First-principles data

Pd2Ni [I4/mmm], (100) surface, 4.1 Å film by SevenNet-0 (machine-learned potential) => surface energy per unit area 1.60 J m⁻²
trigonal Mg2YAs2 [P-3m1], (10-11) surface, 13.1 Å thin film by HSEsol => theoretical energy band gap 0.00 eV
Ge6SnSe8, neutral Ge-site vacancy in a sheet, simulation box of 30 atoms by LDA => electron affinity χ 4.94 eV
monoclinic BaPt2Sb2 [C2/m] by HSE06 (remark: doubtful: it includes the strain energy of another functional's geometry) => ΔHf -0.95 eV/atom